1. ReO3-type CaHfF6: HSE06 (remark: doubtful) E_form -4.0 eV/atom
2. Cs3Ag2Cl [P4/mmm]: SevenNet-l3i5 (machine-learned potential) E_form -0.6 eV/atom
3. tetragonal Cd1 Mg2 Te5 Zn2 [I-4m2, No. 119]: r2SCAN E_form -0.7 eV/atom
4. orthorhombic Ag2 As1 Cs4 P1 [Amm2, No. 38]: MS1 E_form -0.4 eV/atom
5. monoclinic As2 Ga1 In5 Sb4 [Cm, No. 8]: PET-MAD-S 1.6 (machine-learned potential) E_form -0.3 eV/atom
6. rhombohedral ordered AlSe0.5S0.5 [R3m, No. 160]: r2SCAN+rVV10 E_form -0.9 eV/atom
7. orthorhombic O4 Pb3 Zn1 [Pmm2, No. 25]: r2SCAN+rVV10 E_form -1.2 eV/atom
8. tetragonal In1 Pd2 W1 [P4/mmm, No. 123]: PBEsol E_form -0.1 eV/atom